| crystal | system | functional | remark | bond dissociation energy at 0 K [eV] |
|---|---|---|---|---|
| the gas-phase dissociation IrCp(C4H6) → IrCp + 1,3-C4H6 | ligand: butadiene | PBE0-D3(BJ)//ωB97X-D3(BJ) | not checked against measurements | 4.80 |
| removal of one bromine atom from an isolated NHBr molecule to leave NH | - | B2GP-PLYP-D3(BJ)//ωB97X-D3(BJ) | not checked against measurements | 2.03 |
| removal of one bromine atom from an isolated MoCl3Br2 molecule to leave MoCl3Br | - | CCSD(T)//ωB97X-D3(BJ) | not checked against measurements; some of this molecule's thresholds have a large triples correction | 1.27 |
| gas-phase dissociation Hf(MeCp)2Me(OMe) → Hf(MeCp)2(OMe) + CH3 | - | PBE0-D3(BJ)//ωB97X-D3(BJ) | not checked against measurements | 2.69 |
| reaction WH(g) → W(g) + H(g) | - | CCSD(T)//ωB97X-D3(BJ) | not checked against measurements; a ground state's spin is unsure | 2.81 |
| gas-phase dissociation Fe(allyl)2 → Fe(allyl) + allyl | - | r2SCAN-D4//ωB97X-D3(BJ) | not checked against measurements; a ground state's spin is unsure | 3.42 |
| the gas-phase dissociation NiF(OH) → Ni(OH) + F | - | PBE0-D3(BJ)//ωB97X-D3(BJ) | not checked against measurements | 5.06 |
| gas-phase dissociation SiBr(OMe)2 → SiBr(OMe) + OCH3 | - | ωB97M-V//ωB97X-D3(BJ) | not checked against measurements | 2.68 |
| gas-phase dissociation Mo(CO)5(CNMe) → Mo(CO)5 + CNMe | CNMe: methyl isocyanide | B2GP-PLYP-D3(BJ)//ωB97X-D3(BJ) | not checked against measurements | 2.01 |
| the gas-phase dissociation 4-CF3C6H4NH2 → C7H4F3 (SMILES FC(F)(F)c1cc[c]cc1) + NH2 | parent molecule: 4-(trifluoromethyl)aniline | B2GP-PLYP-D3(BJ)//ωB97X-D3(BJ) | not checked against measurements | 4.53 |
| gas-phase dissociation MoCpH → MoCp + H | - | r2SCAN-D4//ωB97X-D3(BJ) | not checked against measurements; a ground state's spin is unsure | 2.98 |
| the gas-phase dissociation Sn(CH2Ph)Cl3 → SnCl3 + CH2Ph | - | r2SCAN-D4//ωB97X-D3(BJ) | not checked against measurements | 2.09 |
| gas-phase dissociation SnCl4(NMe3) → SnCl3(NMe3) + Cl | - | PBE0-D3(BJ)//ωB97X-D3(BJ) | not checked against measurements | 3.25 |
| gas-phase dissociation P(NMe2)2 → P(NMe2) + NMe2 | - | B2GP-PLYP-D3(BJ)//ωB97X-D3(BJ) | not checked against measurements | 2.77 |
| unimolecular gas-phase decomposition of Mo(C4H6)(CO)4 to Mo(C4H6)(CO)3 + CO | ligand: butadiene | ωB97M-V//ωB97X-D3(BJ) | not checked against measurements | 1.26 |
| the gas-phase dissociation Hf(SiH3)(OMe)3 → Hf(OMe)3 + SiH3 | - | PBE0-D3(BJ)//ωB97X-D3(BJ) | not checked against measurements | 2.85 |
| gas-phase dissociation TaCl4(NHtBu) → TaCl4 + NHtBu | - | r2SCAN-D4//ωB97X-D3(BJ) | not checked against measurements | 3.37 |
| unimolecular gas-phase decomposition of SiCl(NCO) to SiCl + NCO | - | ωB97M-V//ωB97X-D3(BJ) | not checked against measurements | 4.77 |
| gas-phase dissociation Hf(NMe2)2(OH)2 → Hf(NMe2)(OH)2 + NMe2 | - | B2GP-PLYP-D3(BJ)//ωB97X-D3(BJ) | not checked against measurements | 4.03 |
| unimolecular gas-phase decomposition of AlCl(SH) to AlCl + SH | - | r2SCAN-D4//ωB97X-D3(BJ) | not checked against measurements | 2.30 |
| removal of one fluorine atom from an isolated GeH2F molecule to leave GeH2 | - | CCSD(T)//ωB97X-D3(BJ) | not checked against measurements | 4.20 |
| gas-phase dissociation Nb(NtBu)(NEt2)2 → Nb(NtBu)(NEt2) + NEt2 | - | PBE0-D3(BJ)//ωB97X-D3(BJ) | not checked against measurements; a ground state's spin is unsure | 3.77 |
| vapor-phase Sc(SH) splitting into one scandium atom and SH | - | ωB97M-V//ωB97X-D3(BJ) | not checked against measurements; a ground state's spin is unsure; spin-contaminated | 3.20 |
| gas-phase dissociation AuCl(PMe3) → Au(PMe3) + Cl | - | PBE0-D3(BJ)//ωB97X-D3(BJ) | not checked against measurements | 4.64 |
| the gas-phase dissociation BCl(OMe) → B(OMe) + Cl | - | r2SCAN-D4//ωB97X-D3(BJ) | not checked against measurements | 3.53 |
| removal of one oxygen atom from an isolated SiO(OH)2 molecule to leave Si(OH)2 | - | r2SCAN-D4//ωB97X-D3(BJ) | not checked against measurements | 5.88 |
| the gas-phase dissociation CoCl → Co + Cl | - | PBE0-D3(BJ)//ωB97X-D3(BJ) | not checked against measurements; the double hybrid and the other functionals disagree | 3.88 |
| gas-phase dissociation c-C4F7 → c-C4F6 + F | parent molecule: heptafluorocyclobutyl radical | r2SCAN-D4//ωB97X-D3(BJ) | not checked against measurements | 2.50 |
| gas-phase dissociation IrCp(SMe2) → IrCp + Me2S | - | PBE0-D3(BJ)//ωB97X-D3(BJ) | not checked against measurements; a ground state's spin is unsure | 2.20 |
| gas-phase dissociation GaH2(SiMe3) → GaH2 + SiMe3 | - | CCSD(T)//ωB97X-D3(BJ) | not checked against measurements | 2.98 |
| removal of one chlorine atom from an isolated LaFCl2 molecule to leave LaFCl | - | PBE0-D3(BJ)//ωB97X-D3(BJ) | not checked against measurements | 5.25 |
| gas-phase dissociation NiCl2(thf) → NiCl2 + THF | thf: tetrahydrofuran | B2GP-PLYP-D3(BJ)//ωB97X-D3(BJ) | not checked against measurements | 1.16 |